Calculated properties

With HSE06+D3(BJ), we obtain for a Se vacancy near the interface of amorphous HfO2 on monolayer WSe2 (1.6 Å from interface 1 on the monolayer WSe2 side, 3-fold W-coordinated site) (remark: one site in one model; this method missed its lab check) a vertical level above valence band of monolayer WSe2 (charge 0 to -1) of 1.35 eV, a relaxation energy after the vertical transition (charge 0 to -1) of 0.23 eV, a vertical level above valence band of monolayer WSe2 (charge -1 to 0) of 0.90 eV, a relaxation energy after the vertical transition (charge -1 to 0) of 0.22 eV and a mass-weighted displacement ΔQ between the charge states (0/-1) of 3.0 amu^½ Å. Calculations on P42/nmc-phase HfO2 whose cation sites are 3.12% Mg and whose O sites are 1.56% vacant, the vacancies compensating the dopant (Hf31MgO63 SQS supercell, one configuration, matched to the polar phase's (111) plane at -2% biaxial strain, own lowest-energy orientation) with DFT-LDA (remark: the same calculation in r2SCAN+rVV10 missed its lab check; the tetragonal cell is distorted, and is tetragonal only on average; linear only in small fields) yield a mean static permittivity (at fixed strain) of 28.7, a static permittivity normal to the film (at fixed strain, with its fourfold axis at about 55° to the film's normal) of 29.8, a lowest principal static permittivity (at fixed strain) of 20.5, a middle principal static permittivity (at fixed strain) of 32.0 and a highest principal static permittivity (at fixed strain) of 33.6. Calculations on AlCl3 on the siloxane-terminated α-quartz SiO2(0001) surface (molecular adsorption, coverage 0.70 nm⁻²) with RPBE-D3//r²SCAN+rVV10 (remark: not checked against measurements; counts from the monomer, though the vapour can be largely dimers) yield an adsorption energy (negative if bound) of -0.56 eV. Calculations on gaseous Cu(PMe3)⁺ (cation of: (trimethylphosphine)copper) with ωB97M-V//ωB97X-D3(BJ) yield a ground-state spin multiplicity of 1. Calculations on a 4-layer stack of MoS2 in AbA BcB AbA BcB stacking (sites lettered from the bottom, anions in capitals) with optB86b-vdW (remark: not checked against measurements) yield a spacing between the facing atomic planes of layers 1 and 2 (from the bottom) of 3.036 Å, a spacing between the facing atomic planes of layers 2 and 3 (from the bottom) of 3.035 Å and a spacing between the facing atomic planes of layers 3 and 4 (from the bottom) of 3.038 Å. Calculations on the band of the Si-H stretch of SiH3 bonded to Sn (one mode per cell) at the reacting site after the step SiH4(g) → SiH3* + H* (at the two atoms of one dimer (bare Si and bare Sn)) on bare Si(001)-2×1 (cell covering 2.4 square nanometres) with r²SCAN+rVV10 (remark: not checked against measurements; this method's intensities are noisy on Si and Ge, and weak ones by twofold or more; the product may have lower forms) yield an infrared intensity (per cell, field normal to the surface) of 29 km/mol. With B3LYP-D4/C-PCM, we obtain for the first transition state in the aqueous cleavage of the Si-F bond of Si(OH)F2-F by water (helped by HF) (3 further explicit waters, etchant at 1 mol/L, associative path; at this point: Si-O forms) a Si-F distance (bond to the leaving group) of 1.634 Å, a magnitude of the imaginary frequency of 122 cm-1, a Si-O distance (forming bond) of 2.186 Å and an angle between the forming bond and the bond to the leaving group of 175 degrees. Calculations on self-trapped holes (a peroxide at charge +2) in amorphous InGaZnO4 of low density (4.75 g/cm³) (on atoms within a few Å of an O site at the top of the valence band, originally bonded to Zn at 1.92 Å, Zn at 1.94 Å, In at 2.12 Å) with HISS (remark: a learned potential made the glass; not checked against measurements, and a related check on crystals missed; a single hole may be bound too weakly; one site in one model) yield a transition level below conduction band (+1/0) of 2.45 eV and a transition level above valence band (+1/0) of 0.95 eV. Calculations on a 5-atom Ru cluster on the bare TiN(100) surface (lowest-energy non-flat-lying structure) with r²SCAN+rVV10 yield a shortest Ru-Ru distance within the cluster of 2.48 Å, a shortest distance to a surface N atom of 1.99 Å, a net Bader charge on the cluster of -1.05 e, a net Hirshfeld spin moment on the cluster of 1.5 μB and an adhesion energy against the free cluster frozen in this shape (positive if bound) of 10.60 eV. With harmonic transition-state theory on r²SCAN+rVV10//rev-vdW-DF2, we obtain for the reaction CCHCO* → CHC* + CO* on Ni(111) (remark: the same calculation in rev-vdW-DF2 missed its lab check on barriers) a log10 of the forward rate constant in s⁻¹ (200 °C) of 8.0, a log10 of the forward rate constant in s⁻¹ (300 °C) of 9.0, a log10 of the forward rate constant in s⁻¹ (400 °C) of 9.8 and a log10 of the backward rate constant in s⁻¹ (300 °C, per site at unit coverages) of 0.2. Calculations on a Hf atom (in Cl2H2HfN; bonded to N and 2 Cl, and to 4 N of the surface) of the adsorbed product of the step N-HfCl3* + NH3 → N-HfCl2(NH2)* + HCl (earlier: HfCl4 binds at N-H and loses Cl as HCl) on β-Si3N4(0001) termination carrying 6.0 NH2 + 6.0 NH per nm² (θ = 0.67 nm⁻²) with r²SCAN+rVV10 (remark: the product may have lower forms) yield a bond length Hf-N of 2.11 Å, a shortest bond length Hf-Cl of 2.50 Å, a longest bond length Hf-Cl of 2.54 Å, a shortest bond length Hf-N (to the surface) of 2.11 Å, a longest bond length Hf-N (to the surface) of 2.55 Å and a height above the adsorbate-free surface's top heavy atom of 0.6 Å. With LAK on r²SCAN geometries, we obtain for an O atom (bonded to 1 Ga and 2 Zn; 3.00 Å from the defect) at interstitial H (charge +1; as a hydroxyl; nearest metals Ga at 2.2 Å, Ga at 2.3 Å, Ga at 2.6 Å, Ga at 2.8 Å and Ga at 3.4 Å) in amorphous Ga-Zn oxide (Ga:Zn = 2:1) (remark: such values missed their lab check; a learned potential made the glass) a quadrupole coupling C_Q of ¹⁷O of 4.81 MHz. Calculations on thermal ALD of RuAl on Al-terminated RuAl(100) from Ru(chd)(CO)3, then AlH3(N(CH3)3) (doses: 10 Pa for 2 s then 100 Pa for 10 s, with 5 s purges, chd: 1,3-cyclohexadiene) with a mean-field microkinetic model on rev-vdW-DF2 (worse than guessing on published processes) (remark: this model missed its lab check; growth from the precursor alone may be false; the model has no sink for the precursor's carbon, so any that stays limits growth; some by-products' volatility is assumed; unlimited, CVD-like growth from an endless supply of gas, off the film's composition, with solid Al2O3 favoured; the co-reactant alone keeps depositing its own metal) yield a net Al growth per cycle (400 °C) of 120000 atoms/nm² and a net Ru growth per cycle (400 °C) of 0.16 atoms/nm². Calculations on the elementary step Al(CH2CHCH2)(CH3)* → Al(CH3)* + CH2CHCH2* on CoAl(110) with mixed Al/Co termination with RPBE//rev-vdW-DF2 yield an activation barrier from the adsorbed reactant of 0.17 eV. With r²SCAN+rVV10 on rescaled r²SCAN geometries, we obtain for the V_Si–H complex in Mo3 Si1 (space group Pm-3n, No. 223) (remark: not checked against measurements) a log10 of the vacancies per host atom needed to trap half of the H (100 °C) of -21.2, a log10 of the vacancies per host atom needed to trap half of the H (400 °C) of -12.1 and a log10 of the vacancies per host atom needed to trap half of the H (800 °C) of -7.8. With r²SCAN+rVV10, we obtain for orthorhombic Pca2_1 ZrO2 with Al and Sc on 3.12% and 3.12% of the cation sites and compensating V_O on 1.56% of the O sites (stress-free, single Zr30AlScO63 special quasirandom structure, collective polarization reversal through the nonpolar tetragonal intermediate) a mean travel of the anions relative to the cations of 0.503 Å and an effective charge of an anion over its travel of -1.98 e. With ωB97M-V//ωB97X-D3(BJ), we obtain for the gas-phase dissociative ionization e⁻ + Nb(NtBu)Br2 → NbBr2⁺ + NtBu + 2 e⁻ (remark: not checked against measurements) a thermochemical threshold energy at 0 K of 13.22 eV. Calculations on a C atom (in C6H6Mo; bonded to H, 2 C and Mo; one of 6 alike) of reacted Mo(C6H6)2 (split into C6H6Mo (on O and Ru) and C6H6 (with no bond to the surface)) on 0.25 ML O(hcp)/Ru(0001)-(2×2) (θ = 0.99 nm⁻²) with r²SCAN ΔSCF on r²SCAN+rVV10 geometries (remark: its lab check passed, but had no case like this; other products may be lower) yield a core-level C 1s binding energy (from the Fermi level, calibrated to one measured line) of 284.55 eV. With DFT (PBEsol), we obtain for P42/nmc-phase Hf0.5Zr0.5O2 whose cation sites are 6.25% Mg and whose O sites are 3.12% vacant, the vacancies compensating the dopant (Hf15Zr15Mg2O62 SQS supercell, one configuration, matched to the polar phase's (001) plane at 0% biaxial strain, own lowest-energy orientation) (remark: not checked against measurements; the tetragonal cell is distorted, and is tetragonal only on average) a mean optical permittivity of 5.18. Calculations on an ordered substitutional alloy with Fe occupying 1/8 of the Al sites in Al1 N1 (space group P63mc, No. 186) (wurtzite, charge-neutral Al7FeN8 supercell, space group P3m1, (10-10)[-12-10] shear, other stress components relaxed) with r2SCAN meta-GGA yield a volume change (at 1.4% shear strain) of 0.0 %, a volume change (at 3.5% shear strain) of 0.0 %, a volume change (at 7% shear strain) of -0.1 %, a volume change (at 10.5% shear strain) of -0.4 %, a volume change (at 14% shear strain) of -0.7 % and a volume change (at 17.5% shear strain) of -1.2 %. With r2SCAN meta-GGA, we obtain for W (space group Im-3m, No. 229) (uniaxial tension along [111] superimposed on a constant hydrostatic pressure of 4 GPa, other stress components relaxed, stress and strain relative to the hydrostatic state) a distance between the W-W neighbours that the load stretches most (at 0% tensile strain) of 2.732 Å, a distance between the W-W neighbours that the load stretches most (at 1% tensile strain) of 2.759 Å, a distance between the W-W neighbours that the load stretches most (at 2.5% tensile strain) of 2.800 Å, a distance between the W-W neighbours that the load stretches most (at 5% tensile strain) of 2.868 Å, a distance between the W-W neighbours that the load stretches most (at 7.5% tensile strain) of 2.937 Å and a distance between the W-W neighbours that the load stretches most (at 10% tensile strain) of 3.005 Å. Calculations on the band of the Si-O stretch of O bonded to two Al and Si (mixed with the skeletal bend at Si bonded to three C and O; one mode per cell) at the reacting site after the step O-H* + SiMe3(NMe2) → O-SiMe3* + HNMe2 on hydroxyl-terminated α-Al2O3(0001) (15.3 μ-OH/nm²) (cell covering 1.4 square nanometres) with r²SCAN+rVV10 (remark: such values missed their lab check in r2SCAN+rVV10; the product may have lower forms) yield a harmonic wavenumber of 914 cm-1 and a harmonic wavenumber with D in place of H of 888 cm-1. Calculations on wurtzite Ga0.75Sc0.25N with B on 4.17% of the cation sites (stress-free, one quasi-random Ga34Sc12B2N48 cell) with HSE06 hybrid DFT (remark: the same calculation in r2SCAN+rVV10 missed its lab check) yield an optical permittivity perpendicular to c of 5.35 and an optical permittivity along c of 5.51. Calculations on the second transition state in the aqueous cleavage of the Si-N bond of Si(NH2)2F-NHSiH3 (a cluster model of silicon nitride) by F⁻ with NH4⁺ (3 further explicit waters, etchant at 1 mol/L, its parts already together, associative path; at this point: H transfer) with B3LYP-D4/C-PCM yield a Si-N distance (bond to the leaving group) of 1.830 Å and a magnitude of the imaginary frequency of 1058 cm-1.